Computed values

| Compound | Space group | System | Theory | Remark | Result |
|---|---|---|---|---|---|
| Co<sub>2</sub>C | #58 | - | OFR2 | - | density of states within about 0.4 eV of the Fermi energy 1.050 states/eV per atom |
| Co<sub>5</sub>CuGa<sub>4</sub> | #123 | (110) face, 4.0 Å thick film | HSE12s | - | density of states within about 0.2 eV of the Fermi energy 0.214 states/eV per atom; spin polarization near the Fermi level 8.83 %; largest atomic spin magnetic moment 2.062 μ_B |
| Rh<sub>4</sub>Sn<sub>3</sub>As | #6 | - | r2SCAN meta-GGA | - | a 5.824 Å; cell parameter along the b axis 3.733 Å; c lattice constant 6.561 Å |
| ordered PtGe<sub>0.5</sub>Sn<sub>0.5</sub> | #59 | - | SevenNet-l3i5 (machine-learned potential) | - | volume per atom 19.3 Å^3/atom |
| Hf<sub>2</sub>PtSi<sub>2</sub> | #127 | - | PET-OMat-S (machine-learned potential) | without LO-TO splitting | highest optical phonon frequency at Γ 455 cm^-1 |
| CdO | #176 | (10-10) face, 19.7 Å thick film | DFT (PBEsol) | - | CBM depth below vacuum 4.73 eV |
| Sc<sub>2</sub>Ir<sub>3</sub>Rh<sub>3</sub>B<sub>4</sub> | #10 | substitutional cobalt on the rhodium site (CoRh) (site 1 of 3), 1-in-6 replacement | r2SCAN meta-GGA | doubtful: it includes the strain energy of another functional's geometry | substitution energy E<sub>sub</sub> 0.56 eV |
| Cu<sub>2</sub>AsSe<sub>2</sub>S | #36 | - | PET-OMat-S (machine-learned potential) | without LO-TO splitting | highest optical phonon frequency at Γ 331 cm^-1 |